rev-vdW-DF2 gives the band of the Si-Si stretch of SiH bonded to Ge and two Si (mixed with the motion of the slab's own bonds; one mode per cell) at the reacting site after the step SiH2* → SiH* + H* (bridging neighbouring atoms of two dimers in one row (Si and Ge)) on otherwise clean Si(001)-2×1 (2.4 nm² cell) (remark: the product may have lower forms) an average interatomic distance in the bonds that stretch of 2.387 angstrom.

DFT (PBEsol) predicts that the band of the O-H stretch of OH bonded to Si (2 modes per cell) at the reacting site before the step O-H* + Si(nPr)(OMe)3 → O-Si(nPr)(OMe)2* + MeOH on amorphous SiO2 with 4.1 OH per nm² (1.5 nm² cell) (remark: one small patch, and a learned potential made the glass) has an average interatomic distance in the bonds that stretch of 0.970 angstrom.

DFT (PBEsol) predicts that the band of the C-H stretch of CH3 bonded to N (the 3rd highest in wavenumber of 4 such; one mode per cell) at the reacting site after the step N-H* + Hf(NEtMe)4 → N-Hf(NEtMe)3* + HNEtMe on β-Si3N4(0001) with 6.0 NH2 and 6.0 NH per nm² (1.5 nm² cell) (remark: the product may have lower forms) has an average interatomic distance in the bonds that stretch of 1.110 angstrom.

r2SCAN+rVV10 gives the band of the Mo-N stretch of N bonded to two Al and Mo (one mode per cell) at the reacting site after the step MoO2Cl2 → MoO2Cl* + Cl* on bare AlN(10-10) (slab model with a cell area of 0.9 nm²) (remark: the product may have lower forms) an average interatomic distance in the bonds that stretch of 1.827 angstrom, a Cartesian IFC between the bonded atoms in the bond direction of 26.8 eV/Å² and a contribution of the assigned motion to the band of 57 %.